Calculations on barium tantalum phosphide (BaTaP2) (R-3m) with r2SCAN yield an E_form of -0.92 eV/atom.

Calculations on zinc molybdenum oxide (Zn3MoO6) (R3) with r2SCAN yield an E_form of -1.78 eV/atom.